DFT results

[r²SCAN+rVV10] Ca2SeS (R-3m): density = 3.25 g/cm3, E_coh per atom = 4.92 eV/atom
[r²SCAN+rVV10] Mn2Ta2SiP (Pmc2_1): density = 10.91 g/cm3, energy relative to the most stable decomposition products = -12 meV per atom, E_coh per atom = 6.05 eV/atom, density of states at the Fermi level = 0.36 per eV per atom
[r²SCAN] Ta3GaAg3KO12 (R-3), (13-41) face: specific surface energy = 0.96 J/m^2
[r²SCAN] Sn4Ag4MnLi3 (P-43m): mean atomic volume = 21.6 Å³ per atom
[r²SCAN] ZnOHCl (Pbca): density = 3.59 g/cm3, energy relative to the most stable decomposition products = -17 meV per atom, E_coh per atom = 3.32 eV/atom
[r²SCAN+D4] Sc2ZrC2Bi2 (R-3m): density = 7.47 g/cm3, energy relative to the most stable decomposition products = 477 meV per atom, density of states at the Fermi level = 0.45 per eV per atom
[r²SCAN+U] K2BaV2P4O16 (C2/m): bulk modulus K = 55 GPa
[r²SCAN] Li3NaGeO4 (I4_1/a): shear modulus μ = 34 GPa, Young's modulus E = 87 GPa